According to HSE06 ΔSCF on r²SCAN+rVV10 geometries, a surface Ti atom (bonded to 5 O, and to F of the adsorbate; 0.7 Å below the adsorbate-free surface's top heavy atom; one of 2 alike) beside intact adsorbed MoF6 on clean anatase TiO2(101) (coverage 0.86 per nm²) (remark: its lab check passed, but had no case like this; at best metastable, as a reacted form is lower; less sure for a transition metal in a compound) has a core-level Ti 2p3/2 binding-energy shift (relative to the substrate's own line) of 0.01 eV. At the r²SCAN ΔSCF on r²SCAN+rVV10 geometries level, a surface Ti atom (bonded to 5 N, and to F of the adsorbate; 0.1 Å below the adsorbate-free surface's top heavy atom; one of 2 alike) beside intact adsorbed CF2 on bare TiN(100) (coverage 0.86 per nm²) (remark: its lab check passed, but had no case like this) shows a core-level Ti 2p3/2 binding-energy shift (relative to the substrate's own line) of 0.06 eV, an initial-state part of the Ti 2p3/2 shift (relative to the substrate's own line) of 0.17 eV and a final-state (screening) part of the Ti 2p3/2 shift (relative to the substrate's own line) of -0.11 eV. According to PBEsol ΔSCF on r²SCAN+rVV10 geometries, a surface Ti atom (bonded to 8 Si, and to Br of the adsorbate; 0.1 Å above the adsorbate-free surface's top heavy atom; one of 2 alike) beside intact adsorbed TiBr4 on clean (001)-oriented C54 TiSi2 surface (coverage 0.64 per nm²) (remark: its lab check passed, but had no case like this; the thin slab distorts; the surface is metastable, as it has a lower form; partly dissociated, with a bond stretched by over 18%) has a core-level Ti 2p3/2 binding-energy shift (relative to the substrate's own line) of 0.65 eV. According to PBEsol ΔSCF on r²SCAN+rVV10 geometries, a Ti atom (in Cl3Ti; bonded to 3 Cl, and to 2 O of the surface) of the adsorbed product of the step TiCl4 → TiCl3* + Cl* on bare β-Ga2O3(010) (coverage 0.73 per nm²) (remark: not checked against measurements; the surface is metastable, as it has a lower form; the product may have lower forms; less sure, as electrons probably drifted into a level that the hole pulls down; less sure for a transition metal in a compound) has a core-level Ti 2p3/2 binding-energy shift (relative to Ti bonded to 4 Cl in gaseous TiCl4) of -1.23 eV. According to r²SCAN ΔSCF on r²SCAN+rVV10 geometries, a Ti atom (bonded to 4 O, and to 3 O of the surface) of intact adsorbed Ti(OMe)4 on clean α-Al2O3(0001) (coverage 0.73 per nm²) (remark: not checked against measurements; less sure, as electrons probably drifted into a level that the hole pulls down; less sure for a transition metal in a compound) has a core-level Ti 2p3/2 binding-energy shift (relative to Ti bonded to 4 O in gaseous Ti(OMe)4) of 0.84 eV and a final-state (screening) part of the Ti 2p3/2 shift (relative to Ti bonded to 4 O in gaseous Ti(OMe)4) of -1.69 eV. According to PBEsol ΔSCF on r²SCAN+rVV10 geometries, a Ti atom (bonded to 4 Cl, and to 2 F of the surface) of intact adsorbed TiCl4 on AlN(0001) with 0.75 F per top-layer Al atom (coverage 1.00 per nm²) (remark: not checked against measurements; the slab has an unscreened polarization field; a bond of the surface opens; less sure, as electrons probably drifted into a level that the hole pulls down; less sure for a transition metal in a compound) has a core-level Ti 2p3/2 binding-energy shift (relative to Ti bonded to 4 Cl in gaseous TiCl4) of -0.12 eV.